Simulation summary

Within DFT (r2SCAN), the (101̄) face of yttrium iron silicide (YFeSi₂) [P2₁/m] (terminated by Si over Si and Fe) is found to have a vacuum work function of 4.60 eV. The (011) face of calcium magnesium boride (CaMgB₁₄) [Imma] (terminated by CaB₂ over 2 B) was studied in DFT (r2SCAN), where its vacuum work function equals 3.79 eV. The (0001) surface of ScZn2 [P63/mmc] (ending in half a plane of Sc over Zn) was studied in DFT (r2SCAN), where its vacuum work function equals 3.77 eV. Within DFT (r2SCAN), the (101̄1) face of intermetallic NiAuIn₂ [P3̄m1] (terminated by half a plane of Ni over In) is found to have a vacuum work function of 4.12 eV. The (101) face of intermetallic Ca₅Ga₃ [I4/mcm] (terminated by half a plane of Ca over Ga, Ca and Ca) was studied in DFT (r2SCAN), where its vacuum work function equals 3.06 eV. Within DFT (r2SCAN), the (110) face of cobalt titanium silicide (Co₂TiSi) [Fm3̄m] (terminated by Co₂TiSi over Co₂TiSi) is found to have a vacuum work function of 4.37 eV. The (110) face of strontium titanium oxide (Sr₂Ti₂O₅) [Imma] (terminated by TiO over SrO, TiO₂, SrO and TiO) was studied in DFT (r2SCAN), where its vacuum work function equals 2.78 eV. Within DFT (r2SCAN), the (001) surface of Sr4Fe3RuO12 [P4/mmm] (ending in Fe2O4 over Sr2O2) is found to have a vacuum work function of 5.98 eV. The (001) face of intermetallic Ba₈IrPtAu₂ [P2/m] (terminated by half a plane of Au over 2 Ba) was studied in DFT (r2SCAN), where its vacuum work function equals 2.88 eV. The (0001) face of Y₁₀Ge₃Sb₃ [P6̄2m] (terminated by half a plane of Y over Y₃Sb₃) was studied in DFT (r2SCAN), where its vacuum work function equals 2.25 eV. Within DFT (r2SCAN), the (001) face of YB₂C₂ [P4/mbm] (terminated by Y over B₂C₂) is found to have a vacuum work function of 3.69 eV. The (100) face of calcium niobium oxide (CaNb₃O₈) [Cm] (terminated by half a plane of Ca over O) was studied in DFT (r2SCAN), where its vacuum work function equals 2.58 eV. Within DFT (r2SCAN), the (001) face of intermetallic Gd₂Ni₂In [Cmmm] (terminated by Ni₂In over 2 Gd) is found to have a vacuum work function of 4.32 eV. Within DFT (r2SCAN), the (0001) face of zirconium iron germanide (ZrFe₆Ge₄) [R3̄m] (terminated by Ge over 3 Fe) is found to have a vacuum work function of 5.20 eV. Within DFT (r2SCAN), the (031) face of intermetallic Ba₈Pt₅ [Amm2] (terminated by Ba over Pt and Ba) is found to have a vacuum work function of 2.27 eV. Experimentally, Ru (hexagonal close packed, P63/mmc) has a work function of 4.71 eV. The (101̄1) face of Ru (elemental ruthenium) [P6₃/mmc] (terminated by half a plane of Ru over Ru and Ru) was studied in DFT (r2SCAN), where its vacuum work function equals 4.78 eV.